When Na32O15 (Im-3m) (no spin) is calculated with r2SCAN, the atomic volume is 14.5 Å^3/atom.
When the (001) TaHf4N4 surface (I4/m) is calculated with r2SCAN, the non-dissociative N2 adsorption energy with the r2SCAN functional is -2.31 eV.